{"compound": "cubic Y2O3", "space_group": "Ia-3", "system": "Ca on Y's site next to Zr on Y's site, charge +1, spin 1/2, on the Y site with 6 O at a mean 2.28 Å and the Y site with 6 O at a mean 2.28 Å, about C1 symmetry, nucleus: O with 3 Y at 2.24 to 2.29 Å and 1 Ca at 2.35 Å, 2.95 Å from the atom with the most spin", "method": "HSE06", "net p spin on the atom (in its PAW sphere) [electrons]": 0.022}